Calculated properties

Tl2OsF6 in P-3m1
functional: r2SCAN shifted to the HSE06 gap
index of refraction at 589 nm for light polarized perpendicular to the c-axis: 1.85
index of refraction for c-polarized light (589 nm): 1.81

CrGaNiO4 in Imma
functional: r2SCAN+U
me* along b: 0.84 mₑ
electron effective mass along the a axis: 1.1 mₑ
electron effective mass along c: 2.1 mₑ

MgK2Br3F in Immm
functional: r2SCAN+SOC
spin splitting of the valence band: 0.00 meV
valence-band spin-splitting coefficient α: 0.00 eV Å
spin splitting ΔCB: 0.00 meV
CB spin-splitting coefficient α: 0.00 eV Å

Rb2SnBr2Cl4 in I4/mmm
functional: HSE06
theoretical E_gap: 3.1 eV